Calculated properties

Within B2GP-PLYP-D3(BJ)//ωB97X-D3(BJ), TaF5⁻ formation through loss of neutral AsH3 in DEA to gaseous TaF5(AsH3) (remark: not checked against measurements) is found to have a reaction threshold energy from thermochemistry at 0 K of -0.52 eV.

Within r²SCAN-D4//ωB97X-D3(BJ), the gas-phase dipolar dissociation e⁻ + Co(SiCl3)(CO)4 → Co(SiCl3)(CO)3⁻ + CO⁺ + e⁻ (remark: not checked against measurements; the double hybrid and the other functionals disagree) is found to have a reaction threshold energy from thermochemistry at 0 K of 12.53 eV.

Within CCSD(T)//ωB97X-D3(BJ), e + MoSCl2 → S + MoCl2+ + 2e (dissociative ionization, gas phase) (remark: not checked against measurements; some of this molecule's thresholds have a large triples correction) is found to have a reaction threshold energy from thermochemistry at 0 K of 13.30 eV.

the electron-induced loss of a singly charged hydrogen cation from gas-phase NiHBr leaving neutral NiBr and 2 free electrons was studied in ωB97M-V//ωB97X-D3(BJ) (remark: not checked against measurements), where its reaction threshold energy from thermochemistry at 0 K equals 15.71 eV.

the gas-phase dissociative electron attachment e⁻ + GeMe3(NEt2) → GeMe3⁻ + NEt2 was studied in ωB97M-V//ωB97X-D3(BJ) (remark: not checked against measurements), where its reaction threshold energy from thermochemistry at 0 K equals 1.96 eV.

Within ωB97M-V//ωB97X-D3(BJ), the gas-phase dissociative electron attachment e⁻ + TaCl4(NEtMe) → TaCl3(NEtMe) + Cl⁻ (remark: not checked against measurements) is found to have a reaction threshold energy from thermochemistry at 0 K of 0.12 eV.

the gas-phase dissociative ionization e⁻ + MoO2Cl2(NMe3) → MoO2Cl(NMe3)⁺ + Cl + 2 e⁻ was studied in ωB97M-V//ωB97X-D3(BJ) (remark: not checked against measurements), where its reaction threshold energy from thermochemistry at 0 K equals 10.32 eV.

the gas-phase ion-pair formation e⁻ + SiCpCl3 → SiCl3⁻ + Cp⁺ + e⁻ was studied in B2GP-PLYP-D3(BJ)//ωB97X-D3(BJ) (remark: not checked against measurements), where its reaction threshold energy from thermochemistry at 0 K equals 8.58 eV.

the gas-phase dissociative electron attachment e⁻ + GeEt → Ge⁻ + C2H5 was studied in CCSD(T)//ωB97X-D3(BJ) (remark: not checked against measurements), where its reaction threshold energy from thermochemistry at 0 K equals 1.14 eV.

the gas-phase dissociative electron attachment e⁻ + MoH2 → MoH + H⁻ was studied in ωB97M-V//ωB97X-D3(BJ) (remark: not checked against measurements), where its reaction threshold energy from thermochemistry at 0 K equals 1.68 eV.

the gas-phase dissociative electron attachment e⁻ + Si(iPr)Cl2 → Si(iPr)Cl + Cl⁻ was studied in PBE0-D3(BJ)//ωB97X-D3(BJ) (remark: not checked against measurements), where its reaction threshold energy from thermochemistry at 0 K equals 0.07 eV.

the gas-phase ion-pair formation e⁻ + InCl(OtBu) → In(OtBu)⁺ + Cl⁻ + e⁻ was studied in B2GP-PLYP-D3(BJ)//ωB97X-D3(BJ) (remark: not checked against measurements), where its reaction threshold energy from thermochemistry at 0 K equals 6.69 eV.

Within PBE0-D3(BJ)//ωB97X-D3(BJ), GaF(OH)⁻ formation through loss of neutral OH in DEA to gaseous GaF(OH)2 (remark: not checked against measurements) is found to have a reaction threshold energy from thermochemistry at 0 K of 1.74 eV.

Within r²SCAN-D4//ωB97X-D3(BJ), cleavage of the TeH–vinyl bond upon electron attachment to the isolated molecule to give TeH and the C2H3⁻ anion (remark: not checked against measurements) is found to have a reaction threshold energy from thermochemistry at 0 K of 1.95 eV.

OH⁻ formation via Re atom loss upon electron attachment to gas-phase Re(OH) was studied in B2GP-PLYP-D3(BJ)//ωB97X-D3(BJ) (remark: not checked against measurements; includes a large, rough spin-orbit shift), where its reaction threshold energy from thermochemistry at 0 K equals 1.82 eV.

the polar dissociation of an isolated POI molecule to PI⁺ and O⁻ by electron impact was studied in r²SCAN-D4//ωB97X-D3(BJ) (remark: not checked against measurements), where its reaction threshold energy from thermochemistry at 0 K equals 13.45 eV.

the gas-phase dissociative electron attachment e⁻ + SnCl4(OMe2) → SnCl3(OMe2) + Cl⁻ was studied in PBE0-D3(BJ)//ωB97X-D3(BJ) (remark: not checked against measurements), where its reaction threshold energy from thermochemistry at 0 K equals -0.16 eV.

Within B2GP-PLYP-D3(BJ)//ωB97X-D3(BJ), the gas-phase dissociative ionization e⁻ + GaMe(NHtBu) → GaMe⁺ + NHtBu + 2 e⁻ (remark: not checked against measurements) is found to have a reaction threshold energy from thermochemistry at 0 K of 9.71 eV.

Within r²SCAN-D4//ωB97X-D3(BJ), electron-impact polar dissociation of MnI gas to I⁻ + Mn⁺ (remark: not checked against measurements) is found to have a reaction threshold energy from thermochemistry at 0 K of 6.76 eV.

the polar dissociation of an isolated GaI3 molecule to GaI2⁺ and I⁻ by electron impact was studied in CCSD(T)//ωB97X-D3(BJ) (remark: not checked against measurements), where its reaction threshold energy from thermochemistry at 0 K equals 7.16 eV.

Within B2GP-PLYP-D3(BJ)//ωB97X-D3(BJ), the gas-phase dissociative ionization e⁻ + SiOCl(OH) → SiCl(OH)⁺ + O + 2 e⁻ (remark: not checked against measurements) is found to have a reaction threshold energy from thermochemistry at 0 K of 14.85 eV.

dissociative electron capture by gaseous CFClBr2 to give CFBr2⁻ and atomic chlorine was studied in ωB97M-V//ωB97X-D3(BJ) (remark: not checked against measurements), where its reaction threshold energy from thermochemistry at 0 K equals 0.89 eV.

the polar dissociation of an isolated ZrCl3 molecule to ZrCl2⁺ and Cl⁻ by electron impact was studied in ωB97M-V//ωB97X-D3(BJ) (remark: not checked against measurements), where its reaction threshold energy from thermochemistry at 0 K equals 8.89 eV.

Within B2GP-PLYP-D3(BJ)//ωB97X-D3(BJ), the gas-phase dissociative electron attachment e⁻ + Si(SiH3)Cl2 → SiCl2 + SiH3⁻ (remark: not checked against measurements) is found to have a reaction threshold energy from thermochemistry at 0 K of 0.34 eV.

the gas-phase ion-pair formation e⁻ + BH2Me → BH2⁺ + CH3⁻ + e⁻ was studied in CCSD(T)//ωB97X-D3(BJ) (remark: not checked against measurements), where its reaction threshold energy from thermochemistry at 0 K equals 12.62 eV.

the gas-phase dissociative ionization e⁻ + Mg(NMe2)(OH) → Mg(NMe2)⁺ + OH + 2 e⁻ was studied in PBE0-D3(BJ)//ωB97X-D3(BJ) (remark: not checked against measurements; a ground state's spin is unsure), where its reaction threshold energy from thermochemistry at 0 K equals 11.18 eV.

Within r²SCAN-D4//ωB97X-D3(BJ), the gas-phase dissociative electron attachment e⁻ + TiCp2Cl → TiCpCl + Cp⁻ (remark: not checked against measurements) is found to have a reaction threshold energy from thermochemistry at 0 K of 1.92 eV.

the gas-phase dissociative electron attachment e⁻ + Mo(SiH3)F5 → MoF5⁻ + SiH3 was studied in r²SCAN-D4//ωB97X-D3(BJ) (remark: not checked against measurements), where its reaction threshold energy from thermochemistry at 0 K equals -1.84 eV.

the gas-phase dissociative electron attachment e⁻ + SbH2(OEt) → SbH(OEt)⁻ + H was studied in PBE0-D3(BJ)//ωB97X-D3(BJ) (remark: not checked against measurements), where its reaction threshold energy from thermochemistry at 0 K equals 1.45 eV.

Within B2GP-PLYP-D3(BJ)//ωB97X-D3(BJ), the gas-phase dissociative ionization e⁻ + GaCl3(thf) → GaCl2(thf) + Cl⁺ + 2 e⁻ (thf: tetrahydrofuran) (remark: not checked against measurements) is found to have a reaction threshold energy from thermochemistry at 0 K of 17.39 eV.

Within B2GP-PLYP-D3(BJ)//ωB97X-D3(BJ), the gas-phase dissociative electron attachment e⁻ + Hacac → CH3C(CH)OH + CH3CO⁻ (parent molecule: acetylacetone (enol)) (remark: not checked against measurements) is found to have a reaction threshold energy from thermochemistry at 0 K of 4.39 eV.

dissociative electron capture by gaseous InHBr2 to give InBr2⁻ and atomic hydrogen was studied in PBE0-D3(BJ)//ωB97X-D3(BJ) (remark: not checked against measurements), where its reaction threshold energy from thermochemistry at 0 K equals -0.57 eV.